Simulation summary

Calculations on CaTiGe₂O₇ (C2, monoclinic) with r2SCAN shifted to the HSE06 gap yield an onset of direct absorption at 1 per μm of 5.06 eV, a calculated onset above band gap of 0.11 eV, an onset of direct absorption at 10 per μm of 5.25 eV, a direct absorption at 589 nm of 0.00 per μm and an efficiency of an ideal solar cell 0.5 μm thick by direct absorption of 0.0 %.

Calculations on Ti2VGa (P4/mmm) with r2SCAN yield an interband ε2 (3 eV) of 20 and an interband ε2 (5 eV) of 8.5.

Calculations on calcium zirconate (R3c, rhombohedral) with r2SCAN with spin–orbit coupling yield a valence spin splitting of 12 meV and a conduction spin splitting of 49 meV.

With r2SCAN, we obtain for AgB₄O₆F (C2, monoclinic) an electron mass within layers of 0.71 m_e, an electron density of states mass of 0.69 m_e, an effective density of conduction states at 300 K of 1.5e+19 per cm³, a distance to the next conduction band of 1.62 eV, a hole mass of 16 m_e and a hole mass within layers of 11 m_e.